{"formula": "low-density a-InGaZnO4 model with ρ = 4.75 g·cm⁻³", "case": "O atom (neighbours Ga at 1.84 Å (which has 4 O), In at 2.10 Å (4 O), In at 2.15 Å (6 O); 2.65 Å from the defect) at an O vacancy (charge 0; the missing O was bonded to 1 In, 1 Ga and 2 Zn; nearest metals Zn at 2.1 Å, Ga at 2.2 Å, In at 2.3 Å, Zn at 2.4 Å and Zn at 3.0 Å)", "xc": "r2SCAN with half a core hole", "remark": "such values missed their lab check; a learned potential made the glass", "change in oxygen K-edge X-ray absorption onset energy from that of the same atom without the defect [eV]": 0.17, "defect-induced shift of the same atom's O K-edge absorption centroid [eV]": 0.18}
{"formula": "vacant O site near the boundary between HfO2/SiO2 and a Si0.75Ge0.25(001) layer constrained to the in-plane Si lattice constant", "case": "1.2 Å into the amorphous SiO2 from interface 1, the upper (001) face of Si0.75Ge0.25 against SiO2, total charge +1, reaction: among the atoms of Si-H-Si, a step that breaks Si-H and forms O-H", "xc": "r2SCAN + transition-state theory with a kT/h prefactor", "remark": "one path at one site in one model; a more direct path may be much lower; not checked against measurements", "common logarithm of the forward rate coefficient in s⁻¹, with zero-point correction, at 125 °C": -20.4, "common logarithm of the forward rate coefficient in s⁻¹, with zero-point correction, at 400 °C": -6.6}
{"formula": "cubic W", "sg": "No. 229", "case": "self-supporting film (orientation (110), thickness 0.67 nm), slab of 3 atomic layers, ordered Cl adlayer (7 atoms/nm²) on the top surface", "xc": "PBEsol on rescaled r2SCAN geometries", "DOS at EF per conductor atom [states/(eV atom)]": 0.800}
{"formula": "reaction Cu(hfac)(vtms)* → Cu(CF3C(O)CC(CF3)O)(vtms)* + H* on Al-terminated θ-CuAl2(001) precovered with 15.9 Al per nm²", "case": "1.83 nm² cell, hfac: hexafluoroacetylacetonate, vtms: vinyltrimethylsilane, SiC5H12", "xc": "RPBE//rev-vdW-DF2", "remark": "the barrier may be far too high, as the path may not begin at the reactant's lowest pose", "transition-state energy referenced to the vapour-phase reactant [eV]": 1.58}